Computed values

rev-vdW-DF2 run on bilayer of α-In₂Se₃-type Al₂Te₃, upper layer fourfold side up and lower layer fourfold side down, sliding from AbBcA BaCcB to AbBcA CbAaC stacking, anion positions in capital letters, lowest atomic plane first (remark: not checked against measurements) finished: lattice constant a (taken from the isolated layer and kept fixed) = 4.094 angstrom, shift in the vacuum electrostatic potential step, Δ(V_above − V_below) = -113.0 mV, switchable vertical polarization in 2D (half the absolute difference in areal dipole density between the two states) = 0.500 pC/m, 2D elastic stiffness c11 (single layer) = 76.6 N/m, 2D elastic stiffness c12 (single layer) = 26.4 N/m
rev-vdW-DF2 run on 6L MoS₂ stack with AbA BcB CaC BcB CaC BcB stacking, anion positions in capital letters, lowest atomic plane first (remark: not checked against measurements) finished: lattice constant a (taken from the isolated layer and kept fixed) = 3.163 angstrom, potential step (top vacuum minus bottom vacuum) = -63.4 mV, out-of-plane dipole moment per unit area P_2D (positive upward) = -0.561 pC/m
GGA-PBEsol run on α-In₂Se₃-like monolayer Al₂Se₃, initialized polar with the tetrahedrally coordinated metal underneath the octahedrally coordinated one, then relaxed (remark: not checked against measurements; another form is lower than the polar one) finished: in-plane lattice constant = 3.739 angstrom, distance between the top and bottom atomic planes = 6.24 angstrom, central-anion displacement above the metal mid-height = 0.376 angstrom, out-of-plane dipole moment per unit area P_2D (positive upward) = -15.82 pC/m, V(top vacuum) − V(bottom vacuum) = -1.787 V
rev-vdW-DF2 run on bilayer of MoSiGeN4 (N-Si-N-Mo-N-Ge-N from the bottom) sliding from AbBcBbA BcCaCcB to AbBcBbA CaAbAaC stacking, anion positions in capital letters, lowest atomic plane first (remark: not checked against measurements) finished: lattice constant a (taken from the isolated layer and kept fixed) = 2.955 angstrom, shift in the vacuum electrostatic potential step, Δ(V_above − V_below) = -243.2 mV, switchable vertical polarization in 2D (half the absolute difference in areal dipole density between the two states) = 1.077 pC/m, peak interlayer shear stress (out of AbBcBbA CaAbAaC stacking) = 574 MPa